Bi at the Cu(111)/Ti(0001) coincidence interface, most stable site, one solute atom per 0.66 nm², matched at 4:3 surface cells, rotated by 30°, Ti strained by -0.6% and -0.6% / r2SCAN (remark: an idealized interface, with no sites tried inside the Ti) / smallest Bi-Cu spacing around the Bi solute 2.56 angstrom / smallest Bi-Ti spacing around the Bi solute 2.72 angstrom / volume of the Voronoi polyhedron around the Bi solute 14.7 Å3